Calculated properties

Within r2SCAN+rVV10, BHS (space group R3m, rhombohedral) is found to have a formation energy of -0.39 eV per atom.
Within r²SCAN, CaTl₅O₂ (space group R3̄m, rhombohedral) is found to have a formation energy of -1.03 eV per atom.
Within r²SCAN, Zn₂SbN₃ (space group Imm2, orthorhombic) is found to have a formation energy of 0.04 eV per atom.
NaRhH₃ (space group Cmcm, orthorhombic) was studied in r²SCAN, where its formation energy equals -0.26 eV per atom.
ZrZnIn₂ (space group P4/mmm, tetragonal) was studied in r²SCAN, where its formation energy equals -0.35 eV per atom.
SrRu₄As₁₂ (space group Im3̄, cubic) was studied in r²SCAN, where its formation energy equals -0.48 eV per atom.
Within r²SCAN, NaAuSi (space group P6̄m2, hexagonal) is found to have a formation energy of -0.21 eV per atom.
Cs₂SnSbAs (space group C2/m, monoclinic) was studied in r²SCAN, where its formation energy equals -0.56 eV per atom.
ZnSe₂S (space group Ama2, orthorhombic) was studied in r²SCAN, where its formation energy equals -0.25 eV per atom.
Within r²SCAN, Pd₃ZnIn₂ (space group P3̄m1, trigonal) is found to have a formation energy of -0.55 eV per atom.
Within r²SCAN, Nd₂TiO₂S₃ (space group C2/m, monoclinic) is found to have a formation energy of -2.70 eV per atom.
Within r2SCAN+rVV10, TlLaCd₃Se₅ (space group P3m1, trigonal) is found to have a formation energy of -1.08 eV per atom.
Na2InSn (space group P-3m1) was studied in r2SCAN+rVV10, where its formation energy equals -0.26 eV per atom.
Cu2UO2Cl4 (space group I4/m) was studied in r2SCAN+D4, where its formation energy equals -1.65 eV per atom.
Within GGA-PBEsol, HoAgSb₂ (space group P4/nmm, tetragonal) is found to have a formation energy of -0.65 eV per atom.
Within r²SCAN, NaIn (space group Fd3̄m, cubic) is found to have a formation energy of -0.25 eV per atom.